Computed values

## ZnSr2SeO6 (space group R-3, no. 148)
r²SCAN results
net magnetic moment: 0.00 μB per atom

## BiRhCo (space group F-43m, no. 216)
r²SCAN+rVV10 results
net magnetic moment: 0.74 μB per atom